DFT results

formula & system & theory & remark & interlayer sliding barrier [meV per unit cell] & sliding energy barrier per unit area [meV/Å^2] \\
\hline
AbBcA BaCcB to AbBcA CbAaC sliding transition in a bilayer of α-In2Se3-type Al2Te3 with the fourfold sides outward & stacking order: bottom → top, anions: uppercase & rev-vdW-DF2 & not checked against measurements; sensitive to the choice of valence shells; a change to the β form may be easier than sliding & 22.01 & 1.516 \\